{"formula": "CaMgCd2S4", "sg": "#7", "xc": "HSE06 hybrid DFT", "theoretical direct band gap [eV]": 3.30, "theoretical band-gap energy (incl. SOC) [eV]": 3.29, "mass per unit volume [g/cm3]": 3.33, "E_hull (compound itself excluded from the hull) [meV per atom]": 77}
{"formula": "Mn3Al2Si4", "sg": "C2", "xc": "r2SCAN meta-GGA", "formation enthalpy [eV atom⁻¹]": -0.21}
{"formula": "Ni3N", "sg": "P6322", "case": "(11-21) surface, no spin", "xc": "r2SCAN meta-GGA", "surface energy σ [J m⁻²]": 1.73}
{"formula": "Ca3Pd12Ag", "sg": "#229", "case": "interstitial boron atom (B(i))", "xc": "BEEF-vdW", "B binding energy (one added atom) [eV]": 1.84, "ΔV on adding one B atom [Å3]": 6.5, "change in total cell magnetisation on addition of one boron atom [Bohr magnetons]": 0.00}
{"formula": "MgSb2O6", "sg": "#150", "xc": "G0W0@r²SCAN, before the exciton", "theoretical G0W0 band gap without excitonic effects [eV]": 4.81}
{"formula": "YZrRe3Os", "sg": "#187", "xc": "r2SCAN meta-GGA", "mass per unit volume [g/cm3]": 14.48, "atomisation energy per atom [eV atom⁻¹]": 7.10, "N(EF) [per eV per atom]": 0.795}
{"formula": "InS", "sg": "I4/mmm", "xc": "the study of doping limits (r²SCAN, against HSE06's band edges)", "EC − EF at the n-type doping limit [eV]": -0.47, "E_pin(p-type) − E_VBM [eV]": 0.18, "minimum of the electron and hole doping limits [eV]": -0.47}
{"formula": "ZrSn2", "sg": "Cmcm", "xc": "HSE06 hybrid DFT", "theoretical VBM–CBM gap [eV]": 0.00}
{"formula": "SrBe3O4", "sg": "#190", "xc": "HSEsol", "theoretical VBM–CBM gap [eV]": 5.65}
{"formula": "NaCaOF", "sg": "P4/mmm", "xc": "r2SCAN meta-GGA", "formation enthalpy [eV atom⁻¹]": -2.80}
{"formula": "YCrTeO6", "sg": "#163", "xc": "r2SCAN meta-GGA", "maximum magnetic moment on an individual atom [Bohr magnetons]": 2.39, "μ_0M_s [T]": 0.00, "energy gain of the FM state over the most stable alternative spin configuration [meV per magnetic atom]": -8}
{"formula": "wurtzite-derived Mg2SbN3", "sg": "Cmc21", "xc": "r²SCAN+rVV10", "theoretical VBM–CBM gap [eV]": 1.97}